Computed values

Q: What does DFT-PBEsol give for a Hf dopant on a Ta site (Hf_{Ta}) in trigonal BiK3O9Ta2 (P-3m1) (1/4 substitution) (remark: doubtful)?
A: The net spin moment of the cell is 0.232 μB and the largest spin moment on one atom is 0.030 μB.

Task: estimate the DFT-PBEsol result for a Co dopant on a Zn site (Co_{Zn}) in gahnite (Al2O4Zn) (1/4 substitution).
Answer: net spin moment of the cell 3 μB and largest spin moment on one atom 2.413 μB

Task: estimate the DFT-PBEsol result for Sn substituting for S (4-fold site) in AgAlS2 (P3m1) (1 in 18) (remark: doubtful).
Answer: net spin moment of the cell 0.215 μB and largest spin moment on one atom 0.043 μB

Task: estimate the MS-B86bl result for F substituting for O (site 1 of 2) in LaFeAl2O6 (R3) (4.17% F) (remark: not the ground state).
Answer: net spin moment of the cell 19 μB and largest spin moment on one atom 4.030 μB

Q: What does DFT (LDA) give for Ag substituting for Zn in ZnBF5 (C2/c) (1 in 4)?
A: The net spin moment of the cell is 1 μB and the largest spin moment on one atom is 0.599 μB.

Task: estimate the DFT (LDA) result for an I dopant on a S site (I_{S}) (next to 1 Hg and 3 Mg) in rhombohedral HgMgS4Zn2 (R3m) (1/16 substitution) (remark: doubtful).
Answer: net spin moment of the cell 0.002 μB and largest spin moment on one atom 0.000 μB

Q: What does DFT-PBEsol give for Re substituting for Mn in MnAu5Al (P4/mmm) (1 in 4) (remark: doubtful)?
A: The net spin moment of the cell is 2.638 μB.

Task: estimate the optPBE-vdW result for a neutral missing Zr atom (V_{Zr}) in tetragonal HfO4Zr (I41/amd) (24-atom simulation cell) (remark: doubtful: the moment doesn't fit the electron count, so bands are partly filled on this k-mesh).
Answer: net spin moment of the cell 3.703 μB and largest spin moment on one atom 0.363 μB

Task: estimate the DFT (LDA) result for a Mg dopant on a Si site (Mg_{Si}) (site 3 of 3) in moissanite-6H (CSi) (1/24 substitution) (remark: doubtful: the moment doesn't fit the electron count, so bands are partly filled on this k-mesh).
Answer: net spin moment of the cell 0.621 μB and largest spin moment on one atom 0.069 μB

Task: estimate the DFT (LDA) result for Be substituting for Sn in 2H-SnS2 (P-3m1) (1 in 9).
Answer: net spin moment of the cell 0.004 μB and largest spin moment on one atom 0.000 μB

Q: What does r2SCAN+rVV10 give for a P dopant on an O site (P_{O}) (3-fold site) in orthorhombic O4Pb3 (Pbam) (1/16 substitution) (remark: doubtful: the moment doesn't fit the electron count, so bands are partly filled on this k-mesh)?
A: The net spin moment of the cell is 0.875 μB and the largest spin moment on one atom is 0.291 μB.

Q: What does DFT-r2SCAN give for a Co dopant on a Ge site (Co_{Ge}) in chalcopyrite As2GeMg (1/10 substitution)?
A: The net spin moment of the cell is 3 μB and the largest spin moment on one atom is 2.063 μB.

Task: estimate the MS1 result for a Zn dopant on an In site (Zn_{In}) (next to 2 S and 2 Se) in tetragonal AgIn5S4Se4 (P-42m) (1/10 substitution) (remark: doubtful: the moment doesn't fit the electron count, so bands are partly filled on this k-mesh).
Answer: net spin moment of the cell 0.738 μB and largest spin moment on one atom 0.085 μB

Q: What does DFT-r2SCAN give for a P dopant on an O site (P_{O}) (5-fold site) in orthorhombic O3SnSr (Pnma) (1/24 substitution)?
A: The net spin moment of the cell is 1 μB and the largest spin moment on one atom is 0.478 μB.

Q: What does DSH give for S substituting for I (next to 3 Mg) in Mg2VI6 (P-1) (1 in 24)?
A: The net spin moment of the cell is 11 μB and the largest spin moment on one atom is 2.728 μB.

Task: estimate the DFT-PBEsol result for a neutral missing Mg atom (V_{Mg}) (site 2 of 3) in monoclinic CdMg3S6Zn2 (Cm) (36-atom simulation cell) (remark: doubtful: the moment doesn't fit the electron count, so bands are partly filled on this k-mesh).
Answer: net spin moment of the cell 1.872 μB and largest spin moment on one atom 0.235 μB